Simulation summary

## Cu3Au-type Au₃Pd
DFT (PBEsol) results
remark: doubtful
density of states N(E) averaged over approximately E_F ± 0.2 eV: 0.329 states/eV per atom

## Zr2NiZnGe2 [Immm], -2.4% biaxial strain in the (010) plane, other dimensions held
DFT (PBEsol) results
density of states N(E) averaged over approximately E_F ± 0.2 eV: 0.413 states/eV per atom
elastic strain energy: 21.66 meV/atom
average in-plane stress (tensile positive): -9.346 GPa

## Ge₄HfNb [F222], +3% biaxial strain in the (001) plane, other dimensions held
PBE+rVV10L results
density of states N(E) averaged over approximately E_F ± 0.2 eV: 0.340 states/eV per atom

## Ti4CrAlN2 [P-6m2], +1% uniaxial strain along [0001]
r2SCAN meta-GGA results
density of states N(E) averaged over approximately E_F ± 0.2 eV: 0.543 states/eV per atom
spin polarization ratio near the Fermi energy: 12.55 %
maximum atom-resolved spin moment: 2.940 Bohr magnetons

## rock-salt vanadium monocarbide, +1.6% biaxial strain in the (001) plane, other dimensions held
r2SCAN meta-GGA results
density of states N(E) averaged over approximately E_F ± 0.2 eV: 0.568 states/eV per atom
average electron speed at the Fermi level: 4.688 10⁵ m/s
elastic strain energy: 11.11 meV/atom
average in-plane stress (tensile positive): 11.86 GPa

## MoSe₄Ta [P6̄m2], +1.6% uniaxial strain along [11-20], other dimensions held
DFT (PBEsol) results
density of states N(E) averaged over approximately E_F ± 0.2 eV: 0.425 states/eV per atom

## SbTmZr [I4/mmm], +3.6% uniaxial strain along [110], other dimensions held
DFT (PBEsol) results
density of states N(E) averaged over approximately E_F ± 0.2 eV: 3.745 states/eV per atom
spin polarization ratio near the Fermi energy: -74.59 %
maximum atom-resolved spin moment: 1.281 Bohr magnetons
elastic strain energy: 11.22 meV/atom
uniaxial normal stress (compression negative): 4.177 GPa

## HfSnTe3S [Pm], +3% shear strain between [010] and [100]
PBE+D3(BJ) results
remark: doubtful
density of states N(E) averaged over approximately E_F ± 0.2 eV: 0.267 states/eV per atom

## AlMn₃ [I4/mmm]
revPBE results
density of states N(E) averaged over approximately E_F ± 0.2 eV: 0.817 states/eV per atom
average electron speed at the Fermi level: 2.685 10⁵ m/s
spin polarization ratio near the Fermi energy: -56.23 %
maximum atom-resolved spin moment: 3.166 Bohr magnetons

## TaPtSe4 [C2/m], at 4 GPa
DFT-LDA results
density of states N(E) averaged over approximately E_F ± 0.2 eV: 0.571 states/eV per atom

## BiNbO₆Sr₂ [P4/mmm]
DFT (PBEsol) results
density of states N(E) averaged over approximately E_F ± 0.2 eV: 0.139 states/eV per atom

## AlCoN₂Ti₄ [P6̄m2], -3% uniaxial strain along [0001]
SCAN results
density of states N(E) averaged over approximately E_F ± 0.2 eV: 0.697 states/eV per atom